{"formula": "Bi2Sb4Te9", "sg": "P3m1", "case": "Sn substituting for Sb (site 2 of 4), 1 in 12", "xc": "optB86b-vdW", "remark": "doubtful: it includes the strain energy of another functional's geometry", "substitution energy [eV]": -0.15}
{"formula": "TaIrSi", "sg": "Pnma", "case": "Nb_Ta center, 1 in 8", "xc": "r²SCAN", "density of states within about 0.4 eV of the Fermi level [states/eV per atom]": 0.275}